According to r2SCAN, an O atom (bonded to 3 In and 1 Zn; 3.77 Å from the defect) at an O vacancy (charge +2; the missing O was bonded to 1 In and 3 Zn; nearest metals Zn at 1.9 Å, Zn at 2.1 Å, In at 2.6 Å, Zn at 2.9 Å and Ga at 3.3 Å) in amorphous InGaZnO₄ generated with a cooling rate of 270 K/ps (remark: such values missed their lab check; a learned potential made the glass; includes a lasting rearrangement of the glass) has a ¹⁷O QCC (C_Q) of 1.84 MHz and an EFG tensor asymmetry of 0.61.
According to LAK on r2SCAN geometries, an O atom (bonded to 1 Ga and 2 Zn; 3.09 Å from the defect) at interstitial H (charge +1; as a hydroxyl; nearest metals Zn at 2.4 Å, Ga at 2.5 Å, Zn at 2.6 Å, Zn at 2.8 Å and Zn at 2.9 Å) in a-In–Ga–Zn–O with cation ratio In:Ga:Zn = 1:3:6 (remark: such values missed their lab check; a learned potential made the glass) has a ¹⁷O QCC (C_Q) of 3.61 MHz.